## Cu2CoSnSe4 in I-42m
DFT-r2SCAN results
computed least direct gap: 0.22 eV